Simulation summary

formula, system, theory, remark, filled Kohn-Sham defect level relative to the conduction band minimum (charge 0) [eV]
oxygen vacancy in amorphous In–Ga–Sn–O (In:Ga:Sn = 1:1:1), mean over sites, HISS, "a learned potential made the glass; leaves out levels buried in the valence band, so may be too shallow; some of its traps are shallow in r2SCAN, and may ionise in a larger cell", -1.82